DFT results

With r²SCAN, we obtain for Ti$_{6}$PtPb (P$\bar{4}$m2) a calculated density of 8.36 g/cc, an energy relative to competing phases of 28 meV/atom, a cohesive energy of 4.99 eV atom⁻¹ and an electronic density of states at the Fermi level N(E$_{F}$) of 0.68 per eV per atom.

With r²SCAN+rVV10, we obtain for TmScRh2Te2 (I-42d) a calculated density of 8.84 g/cc and an energy relative to competing phases of 4 meV/atom.

With r²SCAN+D3, we obtain for InZrSe$_{2}$S (P$\bar{3}$m1) a calculated density of 5.09 g/cc and an energy relative to competing phases of 58 meV/atom.

Calculations on Ti2Nb2O9 (Pmmn) with r²SCAN yield a calculated density of 3.82 g/cc, an energy relative to competing phases of 44 meV/atom and a cohesive energy of 6.72 eV atom⁻¹.

With r²SCAN, we obtain for LiYB$_{4}$ (Cmmm) a calculated density of 3.77 g/cc, an energy relative to competing phases of 99 meV/atom, a cohesive energy of 5.53 eV atom⁻¹ and an electronic density of states at the Fermi level N(E$_{F}$) of 0.29 per eV per atom.

Calculations on Pd$_{3}$SnO$_{8}$ (Pm) with r²SCAN yield a calculated density of 6.43 g/cc, an energy relative to competing phases of 34 meV/atom and a cohesive energy of 3.96 eV atom⁻¹.

Calculations on NaNi$_{4}$O$_{5}$ (R$\bar{3}$m) with r²SCAN yield a calculated density of 6.00 g/cc, an energy relative to competing phases of 33 meV/atom, a cohesive energy of 4.62 eV atom⁻¹ and an electronic density of states at the Fermi level N(E$_{F}$) of 0.37 per eV per atom.

With r²SCAN+U, we obtain for MnF2 (Pnma) a calculated density of 4.35 g/cc and an energy relative to competing phases of 14 meV/atom. In experiments on MnF2 (tetragonal, P42/mnm), the density is 3980 kg/m³ (298 K).